DFT results

When cubic zinc sulphide (uniaxially strained by -2.4% along [111], zero transverse strain) is calculated with PET-OMAD-S (machine-learned potential), the energy relative to the unstrained cell is 4.879 meV/atom and the uniaxial stress, positive in tension is -3.431 GPa.
We ran PET-OMAD-S (machine-learned potential) on magnesium germanium nitride (R-3m) (uniaxially strained by +1.6% along [0001], zero transverse strain) and found that its energy relative to the unstrained cell is 3.329 meV/atom and its uniaxial stress, positive in tension is 7.031 GPa.
We ran SevenNet-0+D3(BJ) (machine-learned potential) on cesium auride (Pm-3m) (ε_biax = +0.8% in the (110) plane) and found that its energy relative to the unstrained cell is 0.405 meV/atom and its mean in-plane stress, positive in tension is 0.206 GPa.
When palladium (Fm-3m) (ε_biax = -3% in the (001) plane) is calculated with MEAM (force field), the energy relative to the unstrained cell is 14.77 meV/atom and the mean in-plane stress, positive in tension is -5.846 GPa.
We ran r²SCAN on cristobalite-type boron phosphate (I-4) (ε_biax = +1% in the (001) plane) and found that its energy relative to the unstrained cell is 0.218 meV/atom and its mean in-plane stress, positive in tension is 0.889 GPa.
When rutile GeO2 (P42/mnm) (-2.4% biaxial strain in the (001) plane) is calculated with PBE, the energy relative to the unstrained cell is 11.18 meV/atom and the mean in-plane stress, positive in tension is -7.786 GPa.
When ordered ZnS0.5Te0.5 (P-4m2) (ε_biax = +3% in the (001) plane) is calculated with Stillinger-Weber (force field), the energy relative to the unstrained cell is 15.44 meV/atom and the mean in-plane stress, positive in tension is 3.182 GPa.
We ran PET-MAD-S 1.6 (machine-learned potential) on FeAs2 (Pnnm) (-1.5% uniaxial strain along [100]) and found that its energy relative to the unstrained cell is 3.136 meV/atom and its uniaxial stress, positive in tension is -4.359 GPa.
When wurtzite indium(III) nitride (P63mc) (+3.6% strain applied along the [11-20] axis) is calculated with GFN1-xTB (tight binding), the energy relative to the unstrained cell is 5.891 meV/atom and the uniaxial stress, positive in tension is 3.049 GPa.
We ran r²SCAN on Ga3Ni2 (P-3m1) (ε_biax = -1% in the (0001) plane) (remark: doubtful) and found that its energy relative to the unstrained cell is 2.622 meV/atom.
When c-boron arsenide (ε_biax = +1.5% in the (001) plane) is calculated with PET-OMat-S+D3(BJ) (machine-learned potential), the energy relative to the unstrained cell is 5.268 meV/atom and the mean in-plane stress, positive in tension is 4.139 GPa.
When MgZnO2 (P3m1) (+0.75% biaxial strain in the (0001) plane) is calculated with rigid-ion Morse (force field), the energy relative to the unstrained cell is 0.600 meV/atom and the mean in-plane stress, positive in tension is 1.040 GPa.